Calculated properties

formula & space group & system & method & remark & electron affinity (EA) [eV] \\
\hline
Ba$_2$Zn$_2$O$_2$SeTe (11$\bar{2}$0) surface & P3m1 & 10.5 Å film & LDA & - & 2.64 \\
ordered WSe$_{1.5}$Te$_{0.5}$ & - & S at the Se position (S$_\text{Se}$) (site 1 of 3) in a sheet, 16.7% S & mBEEF & doubtful & 5.41 \\
YWN$_3$ (001) surface & C2/c & 8.7 Å film & TM & - & 3.82 \\
Mg$_2$MnSe$_3$ (100) surface & Imm2 & 4.2 Å film & LDA & not the ground state & 4.37 \\
NbOBr$_2$ & C2 & 2D form, 1 layer & LDA & - & 4.80 \\
MgGeN$_2$ (110) surface & I$\bar{4}$2d & 5.0 Å film & revTPSS & - & 3.44 \\
trigonal BiF$_3$ (0001) surface & - & 10.7 Å film & LDA & - & 4.21 \\
SbSeCl & C2/m & 2D form, 4 layers & HSE06+D3 & - & 4.68 \\
Y2CrMnO6 & P21/c & (010) surface, 8.5 Å film & r²SCAN+rVV10 & not the ground state & 3.77 \\
UB$_2$O$_6$ & C2/c & 2D form, 2 layers & HSE06+D3(BJ) & - & 4.41 \\
BaCdS$_2$ (001) surface & Pnma & 20.7 Å film & HISS & - & 3.95 \\
Zn2HfO4 & Pbam & (010) surface, 14.4 Å film & PBEsol & - & 3.33 \\
SrScAgTe$_3$ (001) surface & P2$_1$/m & 9.5 Å film & PBEsol & - & 4.22 \\
ordered Mg$_{0.5}$Cd$_{0.5}$Te (110) surface & Pmc2$_1$ & 11.9 Å film & BLYP+D3(BJ) & - & 3.34 \\
TbH2O2Cl & P21/m & (010) surface, 3.6 Å film & HLE17 & not the ground state; doubtful: the cells may differ in a second way, such as a distortion that only some of them made, so their differences needn't come from the stated change & 6.91 \\
Ba$_2$CaS$_3$ (100) surface & Immm & 8.6 Å film & LDA & - & 1.46 \\